La3Nb2Ge2 (Pbcm) | DFT (r2SCAN) | atomic volume 25.8 Å3/atom
Nb2PdSn2 (I4/mmm) | DFT (r2SCAN) | atomic volume 18.9 Å3/atom
Ti5Mn4 (I4/mmm) | DFT (r2SCAN) | atomic volume 14.1 Å3/atom
CuHfO3 (Cc) | DFT (r2SCAN) | atomic volume 11.4 Å3/atom